First-principles data

transition-state theory on r2SCAN+rVV10 predicts that the reaction MoCl5 → MoCl5* (between the inhibitors) at a full inhibitor layer of aniline (bound by aniline → C6H6N* + ½ H2; 4.5 per nm²) on clean TiN(100) (surface cell area 1.78 nm², p = 10 Pa) (remark: not checked against measurements; from a constrained structure, not a true saddle; the top may be a constrained point on the way into the layer; with estimated vibrations) has a log10 of the reverse rate constant in s⁻¹ (400 °C) of -0.2.
transition-state theory on rev-vdW-DF2//r2SCAN+rVV10 gives the reaction Mo(NMe2)4 → Mo(NMe2)3* + NMe2* (Mo(NMe2)4 = tetrakis(dimethylamido)molybdenum) on bare Mo(110) (1.12 nm² cell, gas at 10 Pa) (remark: this method missed its lab check on sticking probabilities; a higher saddle may lie on the way; other bonds change too) a log10 of the reverse rate constant in s⁻¹ (250 °C) of 3.7 and a log10 of the reaction probability per collision (250 °C) of 0.0.